DFT results

When Mg7La (P4/mmm) (-1% biaxial strain in the (001) plane) is calculated with DFT (PBEsol), the strain perpendicular to the (001) plane is 1.125 %.

When SiO2 (C2/c) (biaxially strained by -2.25% in the (001) plane) is calculated with DFT (PBE), the strain perpendicular to the (001) plane is -0.045 %.

When CuAu-ordered In0.5Ga0.5Sb (biaxially strained by +0.5% in the (001) plane) is calculated with DFT-LDA, the strain perpendicular to the (001) plane is -0.520 %.

When ordered Hf0.5Zr0.5O2 (P-4m2) (biaxially strained by +2.4% in the (001) plane) is calculated with DFT-LDA, the strain perpendicular to the (001) plane is -0.948 %.

We ran DFT (PBE) on HfZr2VN4 (P4mm) (+2% biaxial strain in the (001) plane) and found that its strain perpendicular to the (001) plane is -0.794 %.

We ran DFT (PBEsol) on MnFeNi2 (I-4m2) (biaxially strained by +2.4% in the (001) plane) (remark: not the ground state) and found that its strain perpendicular to the (001) plane is -3.071 %.

When Pb2CuTeO6 (I4/m) (+2% biaxial strain in the (001) plane) is calculated with DFT (r2SCAN), the strain perpendicular to the (001) plane is -2.919 %.

We ran DFT (PBEsol) on Pt2NCl (P-4m2) (biaxially strained by -1.6% in the (001) plane) and found that its strain perpendicular to the (001) plane is 1.629 %.

We ran DFT (PBEsol) on NbP (I41md) (-1% biaxial strain in the (001) plane) and found that its strain perpendicular to the (001) plane is 1.040 %.

When Hf2TiCN2 (I4mm) (biaxially strained by +0.5% in the (001) plane) is calculated with DFT (PBEsol), the strain perpendicular to the (001) plane is -0.196 %.

We ran DFT (PBE) on ordered Ge2.5Si0.5N4 (I-4) (biaxially strained by +1.5% in the (001) plane) and found that its strain perpendicular to the (001) plane is -1.601 %.

When FePt2Ni5 (P4/mmm) (biaxially strained by +0.75% in the (001) plane) is calculated with DFT (PBEsol), the strain perpendicular to the (001) plane is -0.904 %.

When NaPd3 (I4/mmm) (biaxially strained by +2% in the (001) plane) is calculated with DFT (PBEsol), the strain perpendicular to the (001) plane is -2.756 %.

We ran DFT (PBEsol) on CrWVO6 (P-421m) (biaxially strained by +2.4% in the (001) plane) and found that its strain perpendicular to the (001) plane is -1.907 %.

We ran DFT (PBE) on LiAg2Al (P4/mmm) (+1.5% biaxial strain in the (001) plane) and found that its strain perpendicular to the (001) plane is -1.049 %.

When Fe2Co3Ni3 (P-4m2) (biaxially strained by -2.4% in the (001) plane) is calculated with DFT (PBEsol), the strain perpendicular to the (001) plane is 2.897 %.

We ran DFT (PBEsol) on ordered CdSe0.5Te0.5 (P-4m2) (biaxially strained by -1.6% in the (001) plane) and found that its strain perpendicular to the (001) plane is 2.244 %.

When Hf2PtNiGe2 (P-4m2) (biaxially strained by +2% in the (001) plane) is calculated with DFT (PBE), the strain perpendicular to the (001) plane is -1.889 %.

When TiNbRu4Al2 (P4/mmm) (biaxially strained by -2% in the (001) plane) is calculated with DFT (r2SCAN), the strain perpendicular to the (001) plane is 1.706 %.

We ran DFT (PBE) on Mn3Co2Ni (P4/mmm) (biaxially strained by +1.6% in the (001) plane) and found that its strain perpendicular to the (001) plane is -1.524 %.

When L10 PtZn (P4/mmm) (-1.2% biaxial strain in the (001) plane) is calculated with DFT (PBE), the strain perpendicular to the (001) plane is 1.833 %.

When La3Sc3Tl2C2 (P-4m2) (biaxially strained by -3% in the (001) plane) is calculated with DFT (PBEsol), the strain perpendicular to the (001) plane is 1.841 %.

When In6AlP7 (I-4m2) (biaxially strained by +3% in the (001) plane) is calculated with DFT-LDA, the strain perpendicular to the (001) plane is -3.507 %.

We ran DFT (PBE) on Pb3ZrTi2O9 (P4mm) (-0.75% biaxial strain in the (001) plane) and found that its strain perpendicular to the (001) plane is 2.094 %.